Computed values

Task: estimate the PBEsol+DMFT result for monoclinic Nb₂BiS₆ (C2/m).
Answer: maximum PM-phase persistent d-shell moment 0.000 μ_B, max. d-shell μ_inst 1.659 μ_B and quasiparticle mass renormalisation 1.068

Q: What does PBEsol+DMFT give for orthorhombic RuRhNiAg (Cmm2)?
A: The maximum PM-phase persistent d-shell moment is 0.366 μ_B, the max. d-shell μ_inst is 1.611 μ_B and the quasiparticle mass renormalisation is 1.561.